Calculated properties

| Formula | Symmetry | Functional | Longitudinal sound velocity v$_{l}$ (polycrystalline average) [km/s] | Polycrystalline transverse sound velocity [km/s] | Elastic Debye temperature [K] | observed |
|---|---|---|---|---|---|---|
| NaFeO$_{3}$ | Cmcm, #63 | r²SCAN, from the elastic constants | 7.19 | 4.20 | 632 | - |
| MgMn$_{2}$Te$_{3}$ | P4/nmm, #129 | r²SCAN+rVV10, from the elastic constants | 3.02 | 1.82 | 195 | - |
| bromellite (BeO) | - | r²SCAN, from the elastic constants | 12.16 | 7.42 | 1283 | longitudinal speed of sound 12.15 km/s (298 K), transverse speed of sound 7.41 km/s (298 K), Debye temperature 1173 K (approximate) |
| Be$_{2}$PdBr$_{6}$ | C2/m, #12 | optB86b-vdW, from the elastic constants | 2.25 | 1.23 | 127 | - |
| La$_{7}$Be$_{3}$B$_{39}$ | R3, #146 | r²SCAN, from the elastic constants | 8.51 | 5.20 | 759 | - |
| BaSr$_{7}$Ti$_{4}$Tc$_{4}$O$_{24}$ | P4/mmm, #123 | r²SCAN, from the elastic constants | 7.55 | 4.27 | 613 | - |
| MnAl$_{2}$O$_{5}$ | Cmcm, #63 | r²SCAN, from the elastic constants | 9.61 | 5.48 | 847 | - |
| Ba$_{3}$Sr$_{6}$La$_{6}$Al$_{6}$Re$_{4}$O$_{35}$ | Immm, #71 | r²SCAN, from the elastic constants | 6.49 | 3.67 | 520 | - |
| NbV$_{3}$Pd$_{8}$ | Pmmm, #47 | r²SCAN, from the elastic constants | 5.27 | 2.72 | 365 | - |
| SrZr(BO$_{3}$)$_{2}$ | R$\bar{3}$c, #167 | r²SCAN, from the elastic constants | 6.40 | 3.20 | 443 | - |
| NbV$_{4}$Ga$_{3}$ | Im$\bar{3}$m, #229 | r²SCAN, from the elastic constants | 5.30 | 2.64 | 321 | - |